DFT results

crystal & case & functional & remark & result \\
\hline
the aqueous equilibrium [NbO(OH)3(H2O)2] ⇌ [NbO(OH)4(H2O)]⁻ + H⁺ & - & r²SCAN-D4/SMD//B3LYP-D4 with 12 explicit outer waters & the same calculation in ωB97M-V/SMD missed its lab check; the method's mean absolute error on like measurements is 2.6 log units & −log₁₀ K$_{a}$ (T = 25 °C) 4.4 \\
aqueous conversion of Ti(C$_{2}$H$_{3}$O$_{2}$)(OH)$_{3}$(H$_{2}$O) and H$_{2}$O into the TiO(C$_{2}$H$_{3}$O$_{2}$)(OH)$_{2}$(H$_{2}$O)$_{2}$⁻ anion and H⁺ & ligand, in any protonation state: acetate & PBE0-D3(BJ)/SMD//B3LYP-D4 with no outer waters and a literature proton hydration energy & the same calculation in ωB97M-V/SMD missed its lab check; the method's mean absolute error on like measurements is 4.1 log units & −log₁₀ K$_{a}$ (T = 25 °C) 10.8 \\
aqueous equilibrium [Ce(H2PO4)(H2O)7]²⁺ + H2O ⇌ [Ce(HPO4)(H2O)8]⁺ + H⁺ & ligand, in any protonation state: phosphate & ωB97M-V/C-PCM//B3LYP-D4 with no outer waters and a literature proton hydration energy & the same calculation in ωB97M-V/SMD missed its lab check & −log₁₀ K$_{a}$ (T = 25 °C) -4.3 \\
acid dissociation [NbF$_{5}$(OH)]⁻ ⇌ [NbOF$_{5}$]²⁻ + H⁺ in aqueous solution & - & LC-ωPBE-D3(BJ)/SMD//B3LYP-D4 with no outer waters and a literature proton hydration energy & the same calculation in ωB97M-V/SMD missed its lab check; the method's mean absolute error on like measurements is 4.1 log units & −log₁₀ K$_{a}$ (T = 25 °C) 5.6 \\
acid dissociation [MoO$_{2}$Cl$_{2}$(OH)(H$_{2}$O)]⁻ ⇌ [MoO$_{3}$Cl$_{2}$(H$_{2}$O)]²⁻ + H⁺ in aqueous solution & - & PBE0-D3(BJ)/SMD//B3LYP-D4 with 12 explicit outer waters & the same calculation in ωB97M-V/SMD missed its lab check; the method's mean absolute error on like measurements is 2.2 log units & −log₁₀ K$_{a}$ (T = 25 °C) 0.7 \\
acid dissociation [WO(O$_{2}$)$_{2}$(OH)(H$_{2}$O)]⁻ ⇌ [WO(O$_{2}$)$_{2}$(OH)$_{2}$]²⁻ + H⁺ in aqueous solution & ligand, in any protonation state: peroxide & ωB97M-V/SMD//B3LYP-D4 with no outer waters and a literature proton hydration energy & this method missed its lab check; the method's mean absolute error on like measurements is 4.1 log units & −log₁₀ K$_{a}$ (T = 25 °C) 12.2; standard Gibbs energy of reaction (Δ$_{r}$G°) at 25 °C 69.8 kJ mol⁻¹ \\
aqueous conversion of Sb(OH)$_{3}$ and H$_{2}$O into the Sb(OH)$_{4}$⁻ anion and H⁺ & - & DLPNO-CCSD(T)/CBS//B3LYP-D4 plus ωB97M-V/SMD solvation with no outer waters and a literature proton hydration energy & the same calculation in ωB97M-V/SMD missed its lab check; the method's mean absolute error on like measurements is 4.4 log units & −log₁₀ K$_{a}$ (T = 25 °C) 18.7 \\
reaction [In(C$_{3}$H$_{4}$N$_{2}$)(H$_{2}$O)$_{5}$]³⁺ ⇌ [In(C$_{3}$H$_{4}$N$_{2}$)(OH)(H$_{2}$O)$_{4}$]²⁺ + H⁺ in aqueous solution & ligand, in any protonation state: imidazole & LC-ωPBE-D3(BJ)/SMD//B3LYP-D4 with no outer waters and a literature proton hydration energy & the same calculation in ωB97M-V/SMD missed its lab check; the method's mean absolute error on like measurements is 4.1 log units & −log₁₀ K$_{a}$ (T = 25 °C) 2.1 \\